DFT results

At the DFT (PBEsol) level, tetragonal Ti2Zr3Zn in P4/mmm shows an ab-plane ρ × λ of 8.020 10⁻¹⁶ Ω m², a c-axis resistivity scaling figure of merit (ρ0λ) of 17.66 10⁻¹⁶ Ω m², a Poisson's ratio (Voigt–Reuss–Hill average) of 0.359, a longitudinal wave velocity of the polycrystalline aggregate of 4.814 km s⁻¹, a polycrystalline transverse sound velocity of 2.260 km s⁻¹ and a ΘD (elastic) of 283.7 K.
According to DFT (PBEsol), BaPdSb in P-6m2 (on the lattice of BaPdAs) has an ab-plane ρ × λ of 12.15 10⁻¹⁶ Ω m² and a c-axis resistivity scaling figure of merit (ρ0λ) of 72.36 10⁻¹⁶ Ω m².
At the r2SCAN meta-GGA level, Si3C in P3m1 (at 20 GPa) (remark: doubtful: the cell's symmetry or starting geometry may have kept it from a lower structure) shows an ab-plane ρ × λ of 7.572 10⁻¹⁶ Ω m² and a c-axis resistivity scaling figure of merit (ρ0λ) of 9.462 10⁻¹⁶ Ω m².
According to DFT (PBEsol), D022 Ni3W has an ab-plane ρ × λ of 7.442 10⁻¹⁶ Ω m², a c-axis resistivity scaling figure of merit (ρ0λ) of 23.36 10⁻¹⁶ Ω m², a Poisson's ratio (Voigt–Reuss–Hill average) of 0.320, a longitudinal wave velocity of the polycrystalline aggregate of 5.737 km s⁻¹, a polycrystalline transverse sound velocity of 2.950 km s⁻¹ and a ΘD (elastic) of 435.7 K.